Computed values

Calculations on the orthorhombic Al1 Cu1 P4 Sn2(010) surface (Pmn21) (slab: large) with the study of adsorption in HSE06 (starting from r2SCAN+rVV10's structures) yield a CO adsorption energy (HSE06) of -0.47 eV.
Calculations on tetragonal Cu2 La1 O2 Se2 Y1 (P4mm) with DFT-r2SCAN yield a B0 of 86 GPa.
With DFT-r2SCAN, we obtain for tetragonal Cu17 Ga1 P9 (I-4m2) a magnetic moment of 0.00 Bohr magnetons per atom.
Calculations on monoclinic Al1 Ga1 Li2 S5 Zn1 (P21) with r2SCAN+rVV10 yield a shear modulus G of 26 GPa and an elastic modulus of 68 GPa.